DFT (r2SCAN) run on WN (tungsten mononitride) [Pm-3m], substitutional iridium on the nitrogen site finished: Bader charge of Ir = -0.62 e, magnetic moment of Ir = 0 μB, relaxation volume = 9.9 Å³, shortest Ir-N distance = 2.36 Å, shortest Ir-W distance = 2.50 Å
DFT (r2SCAN) run on TiN (titanium nitride) [Fm-3m], substitutional iridium on the nitrogen site finished: Bader charge of Ir = -1.43 e, magnetic moment of Ir = 0 μB, relaxation volume = 15.9 Å³, shortest Ir-Ti distance = 2.33 Å
DFT (r2SCAN) run on Ir interstitial in a-Hf2Si2O5N2, charge 0, mean over cells (remark: a learned potential made the glass) finished: Bader charge of Ir (at the transition state of migration) = -0.03 e, net spin moment (at the transition state of migration) = 1 μB, distance from Ir to its nearest atom (at the transition state of migration) = 2.05 Å, strain energy of the glass (at the transition state of migration) = 3.08 eV
DFT (r2SCAN) run on Ir interstitial in a-La2Si2O7, charge 0, mean over cells' lowest sites (remark: a learned potential made the glass) finished: Bader charge of Ir = -0.03 e, net spin moment = 1 μB
r2SCAN on r2SCAN+rVV10 geometries run on clean (111) surface of iridium, surface Ir atom (bonded to 9 Ir, and to O of the adsorbate; level with the adsorbate-free surface's top heavy atom; one of 2 alike) beside the adsorbed product of the step Cu(acac)2 → Cu(acac)* + acac*, coverage 0.98 per nm² (remark: the product may have lower forms) finished: Bader charge of Ir (ground state) = 0.17 e, Bader charge of Ir (with the core hole, counting its charge) = 0.00 e
DFT (r2SCAN) run on an extra Ir atom in amorphous In2O3, charge -1, mean over cells (remark: a learned potential made the glass; charge or spin leaves the guest in some cells; an electronic state is unsure) finished: Bader charge of Ir (at the transition state of migration) = 0.34 e, net spin moment (at the transition state of migration) = 0.0 μB, distance from Ir to its nearest atom (at the transition state of migration) = 1.96 Å, strain energy of the glass (at the transition state of migration) = 3.29 eV
DFT (r2SCAN) run on W (tungsten) [Pm-3n], vacancy-assisted iridium migration, on W's site, paired with a vacancy of W finished: Bader charge of Ir (at the transition state) = -1.33 e, magnetic moment of Ir (at the transition state) = 0 μB, relaxation volume (at the transition state) = -7.6 Å³, shortest Ir-W distance (at the transition state) = 2.52 Å
DFT (r2SCAN) run on MoC [P-6m2], Ir on C's site finished: Bader charge of Ir = -0.70 e, magnetic moment of Ir = 0 μB, relaxation volume = 15.7 Å³, shortest Ir-Mo distance = 2.31 Å, shortest Ir-C distance = 2.33 Å
DFT (r2SCAN) run on Ta2C (tantalum hemicarbide) [P-3m1], diffusion of interstitial iridium finished: Bader charge of Ir (at the transition state) = -2.00 e, magnetic moment of Ir (at the transition state) = 0 μB, relaxation volume (at the transition state) = 23.8 Å³, shortest Ir-Ta distance (at the transition state) = 2.32 Å
DFT (r2SCAN) run on added Ir atom in a-SiBCN (8% H), charge +1, mean over cells' lowest sites (remark: the glass is a bond-switching model; the guest binds to a flaw of the glass in some cells; an electronic state is unsure) finished: Bader charge of Ir = -0.63 e, net spin moment = 0.0 μB